Simulation summary

formula, case, method, remark, ¹¹⁵In C_Q [MHz], asymmetry parameter of the nuclear quadrupole interaction
amorphous InGaZnO4 with a low mass density of 5.24 g cm⁻³, "In atom (bonded to 5 O; 2.56 Å from the defect) at an O vacancy holding one H (charge -1; as H on metal; the missing O was bonded to 2 In and 1 Ga; nearest metals In at 1.6 Å, In at 2.0 Å, In at 2.9 Å, In at 3.5 Å and Ga at 3.5 Å)", r2SCAN, "such values missed their lab check, which had only other elements; a learned potential made the glass; metals trap two of the electrons, and in HSE06 such forms are almost never as stable as charge +1", 340, 0.48